At the HSE06 level, SbNO (space group I212121) (-4.5% uniaxial strain along [001]) shows an a of 5.457 Å, a lattice parameter b of 5.902 Å, a c lattice constant of 7.545 Å, a density of 4.148 g/cm^3, a mean distance to the closest neighbouring atom of 1.920 Å and a shortest center-to-vertex distance in the N coordination polyhedron of 1.918 Å.
According to r2SCAN, Ba₄NiBiO₈ (space group Cmmm, no. 65) (uniaxial strain ε = +3% along [001]) has an a of 5.779 Å, a lattice parameter b of 13.20 Å, a c lattice constant of 5.975 Å, a density of 6.889 g/cm^3, a mean distance to the closest neighbouring atom of 2.205 Å and a shortest center-to-vertex distance in the O coordination polyhedron of 1.952 Å.
According to r2SCAN, Ta7Mo (space group P4/mmm) has an a of 4.642 Å, a c lattice constant of 6.584 Å, a density of 15.95 g/cm^3, a mean distance to the closest neighbouring atom of 2.834 Å, a shortest center-to-vertex distance in the Ta coordination polyhedron of 2.823 Å and a longest center-to-vertex distance in the Ta coordination polyhedron of 3.369 Å.
At the r2SCAN+D3(BJ) level, Pt3SeS5 (space group R3) shows an a of 6.199 Å, a c lattice constant of 15.39 Å, a density of 8.023 g/cm^3 and a mean distance to the closest neighbouring atom of 2.399 Å.